First-principles data

According to vdW-DF-C09, tetragonal Ca$_2$InO$_3$Cl (P4/nmm) has a harmonic average of the effective mass of holes over crystal directions of 0.881 m0.

According to BLYP, rhombohedral In$_3$Al$_4$As$_7$ (R3m) has a harmonic average of the effective mass of holes over crystal directions of 0.132 m0.

At the TASK level, monoclinic KAsF$_4$ (C2) (remark: doubtful) shows a harmonic average of the effective mass of holes over crystal directions of 7.735 m0.

According to r2SCAN+D3(BJ), monoclinic ZrTiSe$_4$Br$_4$ (C2) has a harmonic average of the effective mass of holes over crystal directions of 1.868 m0.

At the DFT-LDA level, CsSnGaF6 (P1) (remark: doubtful) shows a harmonic average of the effective mass of holes over crystal directions of 2.261 m0.

At the r2SCAN+D3(BJ) level, CsK2P (Fm-3m) (remark: doubtful) shows a harmonic average of the effective mass of holes over crystal directions of 0.943 m0.

According to r2SCAN meta-GGA, AuAlS2 (P42/m) has a harmonic average of the effective mass of holes over crystal directions of 0.904 m0.

At the TASK level, Al6SbAs5 (Cm) shows a harmonic average of the effective mass of holes over crystal directions of 0.196 m0.

According to r2SCAN+D3(BJ), triclinic Si$_3$GeTe$_4$I$_4$ (P1) has a harmonic average of the effective mass of holes over crystal directions of 0.459 m0, a largest normal-mode wavenumber at the simulation cell's Brillouin-zone center of 483.5 cm-1 and a mixing energy relative to SiTeI and GeTeI in the C2/m structure of 0.757 meV per atom.

At the HLE16 level, trigonal Li$_3$Y$_2$ScS$_3$Te$_3$ (P31m) shows a harmonic average of the effective mass of holes over crystal directions of 0.508 m0.

At the r2SCAN meta-GGA level, orthorhombic TiSiC$_2$ (Pmc2$_1$) shows a harmonic average of the effective mass of holes over crystal directions of 0.535 m0.

According to revTPSS, cubic TiRuFeGe (F$\bar{4}$3m) (remark: doubtful: the gap is so narrow that the bands may be inverted) has a harmonic average of the effective mass of holes over crystal directions of 0.221 m0.

According to DFT (PBEsol), orthorhombic HgZn$_4$S$_3$Te$_2$ (Imm2) (remark: doubtful: the gap is so narrow that the bands may be inverted) has a harmonic average of the effective mass of holes over crystal directions of 0.464 m0.

At the r2SCAN meta-GGA level, tetragonal Sr$_2$CuInO$_3$Te (P4/nmm) shows a harmonic average of the effective mass of holes over crystal directions of 0.473 m0.

At the TASK level, trigonal SiSbH (P3m1) shows a harmonic average of the effective mass of holes over crystal directions of 0.224 m0.

At the r2SCAN meta-GGA level, rhombohedral Al$_8$P$_7$As (R3m) shows a harmonic average of the effective mass of holes over crystal directions of 0.436 m0.

At the DFT-LDA level, SnPtS3Se (Cm) shows a harmonic average of the effective mass of holes over crystal directions of 0.430 m0.

According to MS1, monoclinic Cd$_4$Br$_3$Cl$_5$ (Pm) (remark: doubtful) has a harmonic average of the effective mass of holes over crystal directions of 1.318 m0.

At the LAK level, orthorhombic Mg$_4$Te$_2$SSe (Pmm2) (remark: doubtful) shows a harmonic average of the effective mass of holes over crystal directions of 0.736 m0.

According to v2-sregTM, cubic ZnTa$_2$N$_4$ (Fd$\bar{3}$m) has a harmonic average of the effective mass of holes over crystal directions of 0.284 m0.

According to r2SCAN+D3(BJ), trigonal HgAlSCl (P3m1) has a harmonic average of the effective mass of holes over crystal directions of 0.615 m0.

At the SCAN level, trigonal Zn$_2$STe (P3m1) shows a harmonic average of the effective mass of holes over crystal directions of 0.280 m0.

According to DFT (PBEsol), Sr2CaPbS4 (P2/m) has a harmonic average of the effective mass of holes over crystal directions of 0.579 m0, a Hill-averaged shear modulus G$_H$ of 33.96 GPa, an isotropic Young's modulus in the Voigt–Reuss–Hill (VRH) scheme of 84.96 GPa, a VRH Poisson's ratio of 0.251 and a polycrystalline longitudinal sound velocity of 4.765 km/s.

At the r2SCAN-L level, orthorhombic Ba$_4$SiGeO$_8$ (Pmn2$_1$) (remark: doubtful) shows a harmonic average of the effective mass of holes over crystal directions of 3.651 m0.